Simulation summary

[DFT-HSE06] titanium cobalt silicide Ti2Co3Si in P63/mmc, (10-10) facet, film 8.3 angstroms in thickness: work function = 4.05 eV
[DFT-HSE06] HgSe in Pmmn, (100) surface, 8.7 Å film: electron affinity = 4.58 eV
[DFT-PBEsol] Nb5Cu in P4/mmm, (110) surface, 7.0 Å film: surface energy = 2.39 J/m²
[DFT-PBEsol] AsB3P2 in P3m1, neutral P vacancy (site 1 of 2), supercell size: 24 atoms (remark: doubtful: the cell, or its vacuum, may be too small for this result): mean outward shift of the defect site's first shell of neighbours = 0.609 Å, largest shift of a host atom = 0.762 Å
[DFT-PBEsol] CaYIr intermetallic, thin film exposing the (110) face, approximately 7 Å thick, with Mg on the outermost Ca sites: density of states within about 0.2 eV of the Fermi level = 0.470 states/eV per atom
[mBEEF] strontium calcium magnesium oxide SrCaMg4O6 in C2/m: volume = 11.9 Å³ per atom
[MS-B86bl] strontium osmium oxide SrOsO3 in C2/m (remark: doubtful: it includes the strain energy of another functional's geometry): formation energy = -1.63 eV per atom
[r2SCAN+D3(BJ)] Hf3PtS4Te4 in P2/m: lattice constant a = 6.650 Å, lattice constant b = 3.754 Å, lattice constant c = 12.79 Å
[r2SCAN+rVV10] titanium niobium carbide Ti2NbC in C2/m: density of states within about 0.2 eV of the Fermi level = 0.825 states/eV per atom, mean Fermi velocity = 3.068 10⁵ m/s
[DFT-r2SCAN] manganese tin oxide Mn2Sn3O8 in C2/m, (1 0 0) facet, film 10.0 angstroms in thickness: electron affinity = 3.85 eV
[HISS] Ni4CuIn in F-43m, neutral In vacancy, 24-atom cell (remark: not the ground state; doubtful): density of states within about 0.4 eV of the Fermi level = 0.579 states/eV per atom
[DFT-PBEsol] NiO2F in C2221, (110) surface, 7.9 Å film: density of states within about 0.2 eV of the Fermi level = 0.502 states/eV per atom, spin polarisation near the Fermi level = 20.15 %, largest spin moment on one atom = 0.657 μB
[SG4] gallium telluride Ga2Te5 in I4/m, Zr substituting for Ga, 1 out of 8 (remark: doubtful: it includes the strain energy of another functional's geometry): substitution energy = 0.09 eV
[DFT-PBEsol] HfTaNb intermetallic in I4mm (remark: without LO-TO splitting): highest zone-center phonon = 184 cm⁻¹
[DFT-r2SCAN] Co2ZnSi, (110) film, about 11 Å thick (on the ordered crystal's own axes): work function = 4.87 eV
[DFT-r2SCAN] scandium hafnium tantalum oxide ScHfTaO6 in P42nm: formation energy = -3.56 eV per atom